DFT results

hydroxylated monoclinic HfO2(-111), with 2.3 terminal OH and 2.3 bridging OH per nm², band of the bend of OH bonded to Hf (3 modes per cell), 1.3 nm² cell
functional: PBEsol
remark: such values missed their lab check in r2SCAN+rVV10
harmonic wavenumber (intensity-weighted mean): 688 cm-1

bare Si(100), with buckled dimers (p(2×2)), band of the scissor of CH2 bonded to C and N (mixed with the antisymmetric deformation of CH3 bonded to C; antisymmetric deformation of CH3 bonded to N; 2 modes per cell) at the reacting site after the step Hf(NEtMe)4 → Hf(NEtMe)3* + NEtMe*, 1.2 nm² cell
functional: rev-vdW-DF2
remark: the product may have lower forms
harmonic wavenumber (intensity-weighted mean): 1411 cm-1

dehydrated amorphous SiO₂ with strained, exposed Si and a free OH density of 1.4 nm⁻², band of the rock of CH3 bonded to Si (the highest in wavenumber of 3 such; 3 modes per cell) at the reacting site after the step O-H* + SiMe3(NMe2) → O-SiMe3* + HNMe2, 1.5 nm² cell
functional: r²SCAN+rVV10
remark: such values missed their lab check in r2SCAN+rVV10; one small patch, and a learned potential made the glass; the product may have lower forms
harmonic wavenumber (intensity-weighted mean): 872 cm-1
harmonic wavenumber with D in place of H: 760 cm-1

α-aluminium oxide in R3̄c, rhombohedral, N_O–V_O center, charge +1, C1 symmetry, local vibrational mode: the only one
functional: PBEsol at r²SCAN's lattice
remark: its lab check passed, but had no case like this
harmonic wavenumber: 917 cm-1

hydrogen-terminated Si₀.₅Ge₀.₅(100) (2×1 reconstruction, one hydrogen atom at each end of every dimer), band of the bend of SiH bonded to three Ge (2 modes per cell) at the reacting site before the step Si-H* + SiMe3(NMe2) → Si-SiMe3* + HNMe2, 1.2 nm² cell
functional: rev-vdW-DF2
remark: one random arrangement of the alloy
harmonic wavenumber (intensity-weighted mean): 574 cm-1

bixbyite indium sesquioxide in Ia3̄, cubic, Al_In–C_O center, charge +4, C1 symmetry, local vibrational mode: the 5th highest of 7 found about its light atoms, mainly a stretch of O-Al
functional: r²SCAN
remark: its lab check passed, but had no case like this; further local modes may be missing
harmonic wavenumber: 767 cm-1
harmonic wavenumber (¹³C in place of ¹²C at the defect's C): 766 cm-1
harmonic wavenumber (¹⁸O in place of ¹⁶O at an O 1.75 Å from the defect's Al): 739 cm-1

otherwise clean GaN(10-10), band of the N-H stretch of NH bonded to three Ga (one mode per cell) at the reacting site before the step H* + H* → H2(g) (at two bonded surface atoms (Ga-H and N-H)), 1.3 nm² cell
functional: rev-vdW-DF2
harmonic wavenumber: 3330 cm-1

(101̄0) surface of β-Si₃N₄ bearing 4.5 NH₂ and 4.5 NH per square nanometer, band of the antisymmetric N-H stretch of hydrogen-bonded NH2 bonded to Si (6 modes per cell), 1.3 nm² cell
functional: rev-vdW-DF2
remark: such values missed their lab check in r2SCAN+rVV10
harmonic wavenumber (intensity-weighted mean): 3420 cm-1

4H-SiC in P63mc, P on C's site next to interstitial C, 4H polytype, charge -1, C1 symmetry, local vibrational mode: the 2nd highest of 2
functional: HSE06 at r²SCAN's lattice
harmonic wavenumber: 1033 cm-1

H/Ge(110) (H-capped everywhere but the reacting site), band of the Si-C stretch of CH3 bonded to Si (mixed with the wag of SiH2 bonded to C and Ge; one mode per cell) at the reacting site after the step SiH3CH3(g) → SiH2CH3* + H* (at two bonded surface atoms (bare Ge and bare Ge)), 1.4 nm² cell
functional: rev-vdW-DF2
remark: the product may have lower forms
harmonic wavenumber: 684 cm-1

gaseous BOCl⁺, doublet, cation of: chlorooxoboron
functional: ωB97X-D3(BJ)
harmonic wavenumber (mode 1 of 4 in ascending order): 334 cm-1
harmonic wavenumber (mode 2 of 4 in ascending order): 382 cm-1
harmonic wavenumber (mode 3 of 4 in ascending order): 745 cm-1
harmonic wavenumber (mode 4 of 4 in ascending order): 1636 cm-1